Task: estimate the r²SCAN result for Mg3ZrO5 [C2/m].
Answer: calculated E_gap 3.14 eV

Task: estimate the HSE result for BaRu2O6 [P-31m].
Answer: calculated E_gap 2.20 eV

Q: What does r²SCAN+rVV10 give for GaP3N6 [P21/c]?
A: The calculated E_gap is 3.36 eV.

Q: What does r²SCAN give for MgAg2 [Immm] (spin-paired calculation)?
A: The calculated E_gap is 0.00 eV.

Q: What does r²SCAN+rVV10 give for ScSn3Bi5 [P1]?
A: The calculated E_gap is 0.00 eV.

Task: estimate the HSE result for MnRu2O6 [P-31m].
Answer: calculated E_gap 0.51 eV

Q: What does r²SCAN+U+rVV10 give for (H3O)FeO(AsF6)2 [Pnma]?
A: The calculated E_gap is 2.58 eV.

Task: estimate the HSE result for LiCoSi [Pnma].
Answer: calculated E_gap 0.00 eV

Task: estimate the r²SCAN result for MgB50C2 [P-42m].
Answer: calculated E_gap 0.58 eV

Q: What does r²SCAN+U+rVV10 give for CoWO3(CO3) [P21/c]?
A: The calculated E_gap is 2.69 eV.

Task: estimate the r²SCAN result for MgFeRuSi [F-43m].
Answer: calculated E_gap 0.00 eV

Q: What does r²SCANh give for CdAuS2 [P-1]?
A: The calculated E_gap is 1.12 eV.

Task: estimate the r²SCAN+U result for Li13Mn17O40 [P-1].
Answer: calculated E_gap 0.49 eV

Q: What does r²SCAN give for Mg2Zn2SiN4 [P63cm]?
A: The calculated E_gap is 1.54 eV.

Task: estimate the r²SCAN result for Ba2PF [Pbca].
Answer: calculated E_gap 1.69 eV

Q: What does HSE give for Y3NiBS7 [P63]?
A: The calculated E_gap is 2.70 eV.

Q: What does r²SCAN+rVV10 give for Ni2SnTe3 [Pc]?
A: The calculated E_gap is 0.00 eV.

Task: estimate the r²SCAN+rVV10 result for AgAu2BiO [P1].
Answer: calculated E_gap 0.00 eV

Task: estimate the DD-r²SCANH with spin-orbit coupling result for CuMgCdInSe4 [I-4].
Answer: calculated E_gap 1.58 eV

Q: What does evGW0 give for Cs4WS5 [P21]?
A: The calculated E_gap is 2.53 eV.

Task: estimate the r²SCAN+U result for MnFeF6 [P-3].
Answer: calculated E_gap 1.56 eV

Task: estimate the r²SCAN result for Al3OF7 [R3].
Answer: calculated E_gap 6.47 eV

Task: estimate the r²SCAN+rVV10 result for ZrSnN2 [R3m].
Answer: calculated E_gap 1.08 eV

Q: What does r²SCAN give for Cu2IrO4 [P2/m]?
A: The calculated E_gap is 0.00 eV.

Task: estimate the HSE result for LiMg3BiTe2 [Pmn21].
Answer: calculated E_gap 1.57 eV

Task: estimate the GGA-PBEsol result for ErCrCoSi2 [P4/nmm] (remark: 4f levels left out).
Answer: calculated E_gap 0.00 eV

Q: What does r²SCAN give for Sr3CaAl2Ru2O12 [P42/nnm]?
A: The calculated E_gap is 0.61 eV.

Q: What does DD-RSH-CAM with spin-orbit coupling give for defect chalcopyrite CdGa2Te4 [I-4]?
A: The calculated E_gap is 1.92 eV.

Q: What does r²SCAN+rVV10 give for MgRu3Sb3 [P61]?
A: The calculated E_gap is 0.00 eV.

Task: estimate the r²SCAN+U result for RuV2O5 [Pmn21].
Answer: calculated E_gap 0.00 eV

Q: What does r²SCAN give for KNbF6 [Fm-3m]?
A: The calculated E_gap is 6.28 eV.

Task: estimate the r²SCAN result for Ba2NiAlN3 [P-1].
Answer: calculated E_gap 0.00 eV